formula, space group, system, theory, remark, result
(11-20) Ga5N2P2Sb surface, No. 160, 5.5 Å thick layer, r²SCAN, -, electron affinity (EA) 4.4 eV
Sc2As, No. 189, -, PBEsol, -, "near-Fermi-level density of states (DOS, window half-width ≈ 0.4 eV) 1.104 states/eV per atom"
(11-20) vanadium monosulfide surface, No. 187, 10.9 Å thick layer, PBEsol, -, vacuum work function 4.0 eV
Zr5Al3, No. 69, -, MACE-MPA-0 (machine-learned potential), -, Hill-averaged shear modulus GH 43.34 GPa; Young's modulus E in the Hill approximation 114.3 GPa; largest normal-mode wavenumber at the simulation cell's Brillouin-zone center 258.2 cm^-1; Voigt-Reuss-Hill Poisson ratio ν_VRH 0.319; longitudinal wave velocity of the polycrystalline aggregate 5.449 km s⁻¹; S-wave velocity of the polycrystalline material 2.808 km s⁻¹
CsFeF4, No. 129, -, BLYP, not the ground state, largest local spin magnetic moment μ_spin 4.161 Bohr magnetons
(110) Fe3Al5 surface, No. 123, 4.1 Å thick layer, PBEsol, -, surface energy γ 1.9 J m-2
Zr3Pd3Zn2Al, Amm2, -, r²SCAN, -, "near-Fermi-level density of states (DOS, window half-width ≈ 0.4 eV) 0.612 states/eV per atom"
Pt5Ag3, No. 12, "Li_Ag (site 1 of 2), substitution level 1/9", HSE06, -, "near-Fermi-level density of states (DOS, window half-width ≈ 0.4 eV) 0.591 states/eV per atom"
K3GeSe3, No. 12, "neutral v_Ge, periodic cell with 28 atoms", r²SCAN, -, mean outward displacement of first-shell atoms from the defect site -0.197 Å; maximum atomic displacement in the host lattice 0.854 Å
CaLa2CrO6, No. 148, "Cl_O, substitution level 1/18", r²SCAN, -, lattice constant a 5.781 Å; lattice parameter c 14.04 Å; average nearest-neighbor distance at the doped site 2.535 Å; lattice volume change on a per-atom basis 5.146 %
Zr5Ge3, No. 193, "Ta_Zr (15-fold site), 10% Ta substitution", rev-vdW-DF2, -, "near-Fermi-level density of states (DOS, window half-width ≈ 0.4 eV) 0.600 states/eV per atom"
(11-20) Zr3C2 surface, No. 166, 5.0 Å thick layer, PBEsol, -, vacuum work function 3.2 eV
TaNbAsP, No. 9, -, HSE06, -, computed occupied-unoccupied gap 0.000 eV
MoRu2, -, "(0001) film, approximately 13 Å thick, with Co on the outermost Ru sites", r²SCAN, doubtful, vacuum work function 4.2 eV
A15 niobium-germanium, -, "Sc_Ge, 6.25% Sc substitution", PBEsol, -, "near-Fermi-level density of states (DOS, window half-width ≈ 0.4 eV) 1.041 states/eV per atom"
MgMn2P2O8F2, No. 1, -, B1WC, -, computed widest band gap in the vicinity of the Fermi level 2.813 eV; computed occupied-unoccupied gap 2.813 eV; largest local spin magnetic moment μ_spin 3.739 Bohr magnetons
CrCo3Te4Br4, No. 1, -, optB88-vdW, doubtful: it includes the strain energy of another functional's geometry, formation energy from the elements -0.4 eV per atom
MgCd2Cl6, C2/m, "sheet, 3 layers", r²SCAN+D4, -, electron affinity (EA) 3.7 eV
Zr2Ga, No. 194, "neutral Zr_i, periodic cell with 36 atoms", r²SCAN, -, "near-Fermi-level density of states (DOS, window half-width ≈ 0.4 eV) 0.809 states/eV per atom"
ZnSiO3, Ibam, "Sn substituting for Zn, 1 in 8", HSE06, -, computed widest band gap in the vicinity of the Fermi level 3.993 eV; computed occupied-unoccupied gap 3.993 eV
Pt3TaTeSe7, -, "neutral Te-on-Pt antisite (next to 4 Se and 2 Te) in a sheet, 36-atom cell", PBEsol, -, "near-Fermi-level density of states (DOS, window half-width ≈ 0.4 eV) 0.397 states/eV per atom"
β-Ge3N4, P63/m, "Sb substituting for N (site 2 of 2), 1 in 16", revPBE0, -, computed widest band gap in the vicinity of the Fermi level 1.181 eV
(110) Fe2Ni3Cu surface, No. 123, 5.3 Å thick layer, PBEsol, -, vacuum work function 4.9 eV
(10-10) ScCuGe surface, No. 189, 22.3 Å thick layer, HISS, doubtful: it includes the strain energy of another functional's geometry, surface energy γ 1.8 J m-2
(100) SrZnOTe surface, No. 36, 6.4 Å thick layer, r²SCAN+rVV10, -, electron affinity (EA) 2.5 eV
MgHfNi4, F-43m, "neutral Ni vacancy, 24-atom cell", AM05, -, "near-Fermi-level density of states (DOS, window half-width ≈ 0.4 eV) 0.779 states/eV per atom"
RbTlIn2Cl4, No. 10, -, LDA, doubtful: it includes the strain energy of another functional's geometry, formation energy from the elements -1.2 eV per atom
Ga6AlInAs7Sb, No. 8, -, HSE06, -, formation energy from the elements -0.4 eV per atom
(010) Au4Cu2Zn3 surface, No. 12, 7.6 Å thick layer, HISS, doubtful, "near-Fermi-level density of states (DOS, window half-width ≈ 0.2 eV) 0.270 states/eV per atom"
(0001) tin ditelluride surface, No. 164, 22.8 Å thick layer, MS-PBEl, -, vacuum work function 4.9 eV
Fe4Co2PtNi, No. 123, "Al_Pt, substitution level 1/4", PBEsol+DMFT, -, maximum dynamically screened moment of a d shell in the paramagnetic state 1.951 Bohr magnetons; maximum short-time (τ = 0) d-shell moment 2.451 Bohr magnetons
ErCuAl, No. 189, -, PBEsol, -, volume 18 Å3/atom